Gd₂PbF₈ (C2/m) | r²SCAN | m*_h (3° off [10−1]) 4.3 m_e | hole effective mass along b 14 m_e | effective mass of holes at 25° to the ab-plane normal 14 m_e
ZrPbTl₂Se₄ (C2/c) | r²SCAN+rVV10 | hole effective mass at 6° from the a* axis 0.20 m_e | hole effective mass along b 0.39 m_e | effective mass of holes at 6° to the c-axis 0.49 m_e
NaSr2AlP3 (C2/m) | r²SCAN | hole effective mass along b 0.29 m_e | a-axis hole effective mass 0.52 m_e
C₁₄H₁₈Cl₂HgN₂ (P-4b2) | r²SCAN+rVV10 | effective mass of holes in the a–b plane 4.3 m_e | hole effective mass along c 4.9 m_e
C₁₈H₂₂CuN₄O₈ (P-1) | r²SCAN+rVV10 | m*_h (4° off [1−10]) 4.0 m_e
AgLaTe₂ (P2/m) | r²SCAN+rVV10 | hole effective mass at 12° from the a* axis 0.55 m_e | hole effective mass perpendicular to that direction 1.2 m_e
NaH2PO4·H2O (Pna21) | r²SCAN | a-axis hole effective mass 7.5 m_e | hole effective mass along b 32 m_e | hole effective mass along c 42 m_e
Cu₃PSe₂S₂ (Pmn2₁) | r²SCAN | a-axis hole effective mass 0.42 m_e | hole effective mass along c 1.6 m_e | hole effective mass along b 3.6 m_e